DFT results

Q: What does r2SCAN give for orthorhombic Ti₃SiC (Cmcm)?
A: The bulk modulus B0 is 174 GPa.

Task: estimate the HSE06 result for tetragonal RuCo₄Al₅ (P4/mmm).
Answer: ΔEf -0.54 eV/atom

Task: estimate the HSE06+D3 result for Zr3TiS8 (R-3m) (at 3 GPa).
Answer: V/N 20.8 Å^3/atom

Q: What does HSE06 give for orthorhombic MgZnGa₂Al₂O₈ (Imm2) ((001) biaxial strain, ε∥ = -1.5%, ε⊥ = 0)?
A: The calculated band gap is 5.69 eV.